Te-doped β-Ga2O3 (C2/m, 4.17% of Ga sites substituted, 1.6×10²¹ cm⁻³), periodic array of neutral dopants, site beside 6 O, at the undoped r2SCAN lattice, second-lowest competing form, moved to the site beside 4 O, site symmetry m by r2SCAN (remark: not checked against measurements) → energy relative to the preferred form with site symmetry m 0.16 eV, interatomic distance from Te averaged over its first nearest neighbors (1NN) 2.051 Å, d_min(Te–NN) 1.940 Å, max. Te NN distance 2.094 Å, displacement of the Te atom from its ideal lattice site 0.42 Å
AlN (hexagonal, P63mc) with 2.78% C occupancy on the Al site (1.3×10²¹ cm⁻³), periodic array of neutral dopants, at the undoped r2SCAN lattice, lowest competing form, site symmetry 3m by r2SCAN (remark: not checked against measurements) → energy relative to the preferred form with site symmetry m 0.36 eV, interatomic distance from C averaged over its first nearest neighbors (1NN) 1.824 Å, d_min(C–NN) 1.526 Å, max. C NN distance 2.716 Å, displacement of the C atom from its ideal lattice site 0.36 Å, net magnetic moment per dopant 1 Bohr magnetons